Q: What does r2SCAN give for the (0001) surface plane of BC₃N in P3m1 (another cut)?
A: The γ_surf is 0.1 J m-2.

Q: What does r2SCAN give for the (100) surface of SrFe2S4 in I422?
A: The γ_surf is 0.3 J m-2.

Q: What does r2SCAN+rVV10 give for the (110) surface plane of HgSnAs₂ (mercury tin arsenide) in I4̄2d?
A: The γ_surf is 0.6 J m-2.

Task: estimate the r2SCAN result for the (100) surface plane of TiMo₂Si (titanium molybdenum silicide) in P4₂/mmc.
Answer: γ_surf 2.7 J m-2